DFT results

- amorphous 1:3:2 indium-gallium-zinc oxide, O atom (neighbours Ga at 1.84 Å (which has 4 O), Ga at 1.88 Å (4 O), Zn at 1.96 Å (5 O); H at 2.25 Å; 2.25 Å from the defect) at interstitial H (charge 0; as H on metal; nearest metals Zn at 1.6 Å, In at 2.2 Å, Ga at 2.5 Å, Ga at 3.1 Å and Ga at 3.2 Å): LAK on r²SCAN geometries (remark: a learned potential made the glass; the structure isn't a minimum in HSE06; this form is never the stable one in HSE06) isotropic hyperfine interaction constant of the ¹⁷O nucleus -15.1 MHz, smallest-magnitude ¹⁷O A-tensor principal component 4.3 MHz, oxygen-17 principal hyperfine parameter A of intermediate magnitude 4.7 MHz, largest-magnitude ¹⁷O A-tensor principal component -54.2 MHz
- As1 Ga1, V_Ga–H_i center, charge -1, spin 1/2, about Cs symmetry, nucleus: As with 4 Ga at 2.45 to 2.47 Å, 4.15 Å from the atom with the most spin, mean of 2 alike: HSE06 (remark: probably depends on the cell's size; rough, as it's sensitive to the k-mesh) eQV_zz/h at the ⁷⁵As nucleus 9.08 MHz, EFG asymmetry (V_xx − V_yy)/V_zz 0.28
- gas-phase reaction AlMe2(NHiPr) → AlMe2 + NHiPr: PBE0-D3(BJ) (remark: not checked against measurements) DH_298 (bond dissociation enthalpy) 408.2 kJ/mol, entropy of reaction at 298 K and 1 bar 184 J/(mol K)
- H-atom loss on electron ionization of gaseous GeH2(C2H4) (products: GeH(C2H4)⁺ + H + 2 e⁻): CCSD(T)//ωB97X-D3(BJ) (remark: not checked against measurements) thermochemical threshold at 0 K 9.84 eV
- NiSi2 (Fm-3m), Ni on Si's site: RPBE + dilute-defect thermodynamics with r²SCAN vibrations (remark: not checked against measurements; which defect holds an off-stoichiometry is unsure) log₁₀ of the thermal-equilibrium defect concentration per lattice site at 400 °C at exact stoichiometry -5.6, log10 of the equilibrium defect concentration per lattice site at 400 °C with 0.2 at.% excess Ni -2.7, log10 of the equilibrium defect concentration per lattice site at 400 °C with 0.2 at.% excess Si -9.6
- gaseous SnF4(OH2), name: aquatetrafluorotin: binary-encounter-Bethe (BEB) theory on Hartree-Fock orbitals with an ωB97M-V threshold (remark: not checked against measurements; its ionization threshold is unsure) total ionisation cross section σ_ion for 200 eV electrons 7.74 Å², total ionisation cross section σ_ion for 500 eV electrons 5.13 Å², total ionisation cross section σ_ion for 1000 eV electrons 3.27 Å²
- gas-phase reaction CH2Cl2 → CH2Cl + Cl: ωB97M(2)//PBE0-D3(BJ) DH_298 (bond dissociation enthalpy) 330.6 kJ/mol
- Cl_S defect in a free-standing GaS monolayer: r²SCAN+rVV10 + spin-orbit coupling (remark: such values missed their lab check) (1+/0) charge transition level above the VBM 1.84 eV, (1+/0) charge transition level below the CBM 0.96 eV, charge-state transition energy E(+1/0) on the absolute vacuum scale -4.65 eV, (0/1−) charge transition level above the VBM 2.09 eV, (0/1−) charge transition level below the CBM 0.71 eV, charge-state transition energy E(0/-1) on the absolute vacuum scale -4.40 eV
- reaction [Pd(H2O)4]²⁺ + NH2OH ⇌ [Pd(NH2OH)(H2O)3]²⁺ + H2O in aqueous solution, ligand, in any protonation state: hydroxylamine: ωB97M-V/C-PCM//B3LYP-D4 with no outer waters (remark: the same calculation in ωB97M-V/SMD missed its lab check) log10 of the stability constant at 25 °C 12.5
- amorphous form of Ga2O3, Ga atom (bonded to 4 O; 2.93 Å from the defect) at an O vacancy holding one H (charge +1; as H on metal; the missing O was bonded to 3 Ga; nearest metals Ga at 1.7 Å, Ga at 2.0 Å, Ga at 2.0 Å, Ga at 2.9 Å and Ga at 3.1 Å): LAK on r²SCAN geometries (remark: such values missed their lab check; a learned potential made the glass) C_Q (e²qQ/h) of ⁷¹Ga 26.8 MHz
- 4H-SiC, N_C–N_C center, 4H polytype, charge 0, Cs symmetry, local vibrational mode: the highest of 2, in a phonon gap: RPBE at r²SCAN's lattice (remark: its lab check passed, but had no case like this) harmonic vibrational frequency 692 cm⁻¹
- tetragonal Hf0.5Zr0.5O2:Ge (P42/nmc, Ge at 6.25% of cations), Hf15Zr15Ge2O64 SQS supercell, one configuration, matched to the polar phase's (111) plane at -1% biaxial strain, own lowest-energy orientation: r²SCAN+rVV10 (remark: not checked against measurements; the tetragonal cell is distorted, and is tetragonal only on average) calculated bandgap energy (counting any defect levels) 4.76 eV
- an O vacancy in amorphous In-Ga-Zn oxide (In:Ga:Zn = 1:4:1): r2SCAN (remark: a learned potential made the glass; not checked against measurements) standard deviation across samples of the long-range diffusion barrier starting from the lowest-energy site, charge +2 0.33 eV
- O1 Zn1, P_O defect, [defect] = 1×10²⁰ cm⁻³, q = -1, ignoring scattering from mobile carriers: PBEsol (partly with r²SCAN force constants) + T-matrix and Boltzmann transport (remark: the same calculation in r2SCAN missed its lab check on dopants that give free carriers; the defect's scattering is probably a little low; the change in the bonds probably reaches beyond the atoms calculated; the longest shear waves are probably too slow) mean inverse phonon lifetime at 0.5 THz from defect-induced force-constant changes alone 0.042 ns⁻¹, mean inverse phonon lifetime at 1 THz from defect-induced force-constant changes alone 0.69 ns⁻¹
- gaseous AsH2Cl⁻, doublet, anion of: chloroarsine: ωB97X-D3(BJ) ω_1 (harmonic, 6 modes in ascending order) 145 cm⁻¹, ω_2 (harmonic, 6 modes in ascending order) 297 cm⁻¹, ω_3 (harmonic, 6 modes in ascending order) 360 cm⁻¹, ω_4 (harmonic, 6 modes in ascending order) 1008 cm⁻¹, ω_5 (harmonic, 6 modes in ascending order) 2227 cm⁻¹, ω_6 (harmonic, 6 modes in ascending order) 2235 cm⁻¹
- adsorbate-free CoSi2(111) cut to expose an intact Si-Co-Si sandwich layer, Al atom (bonded to O and 2 C, and to Co of the surface) of intact adsorbed AlMe2(OiPr), θ = 0.91 nm⁻²: r²SCAN ΔSCF on r²SCAN+rVV10 geometries (remark: not checked against measurements; at best metastable, as a reacted form is lower) core-level Al 2p3/2 binding-energy shift (relative to Al bonded to O and 2 C in gaseous AlMe2(OiPr), after adding the adsorbate-free surface's work function) -1.68 eV, initial-state part of the Al 2p3/2 shift (relative to Al bonded to O and 2 C in gaseous AlMe2(OiPr), after adding the adsorbate-free surface's work function) 0.95 eV, final-state (screening) part of the Al 2p3/2 shift (relative to Al bonded to O and 2 C in gaseous AlMe2(OiPr), after adding the adsorbate-free surface's work function) -2.63 eV
- Cd1 S1 (F-43m), γ-line for a rigid shift of 1/6[11-2] on the (111) plane, slip between the closely spaced atomic planes (glide set): PBEsol on r²SCAN geometries (remark: not checked against measurements) unstable stacking fault energy γ_usf with relaxation only normal to the slip plane 631 mJ/m², generalized stacking fault energy (GSFE) at the end of the slip path, relaxed only normal to the fault plane -4.2 mJ/m²
- a single Ru adatom on Ru(0001) under 3% of biaxial tension: r²SCAN+rVV10 nearest-neighbor Ru distance at the lowest-energy site 2.36 Å, z_ad − z_top(clean) at the lowest-energy site 1.58 Å, Bader charge at the lowest-energy site -0.06 e, absolute Hirshfeld spin moment of the adatom at its most stable site 0.54 μB, energy in the hcp hollow less that in the fcc hollow -0.318 eV
- rupture by HF in an aqueous medium of the silicon-silicon bond in the SiH2(OH)-Si(SiH3)(GeH3)2 cluster used to model SiGe, associative pathway, 3 additional explicit waters, etchant concentration 1 mol/L: r²SCAN-D4/SMD//B3LYP-D4 (remark: this method missed its lab check) Gibbs free energy barrier at 25 °C (largest rise from the reactants or any preceding minimum) 63.0 kJ/mol, log10(k_Eyring/s⁻¹) per bond at 25 °C with 1 mol/L etchant 1.8
- a-InGaZnO4 obtained at a quenching rate of 270 K ps⁻¹, Ga atom (bonded to 4 O; 3.69 Å from the defect) at an O vacancy holding one H (charge +1; as H on metal; the missing O was bonded to 2 In and 1 Ga; nearest metals Ga at 1.9 Å, In at 2.1 Å, In at 2.5 Å, Ga at 3.5 Å and In at 3.5 Å): HSE06 on r²SCAN geometries (remark: such values missed their lab check; a learned potential made the glass) C_Q (e²qQ/h) of ⁷¹Ga 31.5 MHz
- HfO2:Ce in the polar orthorhombic phase at 12.5% cation substitution, the dopants filling adjacent (100) cation planes in turn, homogeneous switching via polar/spacer layer exchange, stress-free Hf28Ce4O64 cell: HSE06 on r²SCAN+rVV10 geometries (remark: not checked against measurements; may be too low, as this method's own top may lie elsewhere; another path to the same state is lower) switching barrier E_b 38.0 meV per formula unit
- an extra H atom in amorphous Pd78Cu6Si16, mean over cells: r²SCAN on a learned potential's geometries (remark: a learned potential made the glass) mean hop length along the easiest endless path 1.4 Å
- an isolated pair of neutral Rb and Ba atoms, lowest electronic state found, classical scattering by the repulsive part of the potential, by centre-of-mass energy: scalar-relativistic CCSD(T) (remark: not checked against measurements; less sure, as one determinant describes the pair poorly) σ_m at 3000 eV 1.00 Å²
- gaseous WCpH, name: (cyclopentadienyl)hydridotungsten: PBE0-D3(BJ)//ωB97X-D3(BJ) quintet–triplet electronic energy gap (E_Q − E_T) 0.28 eV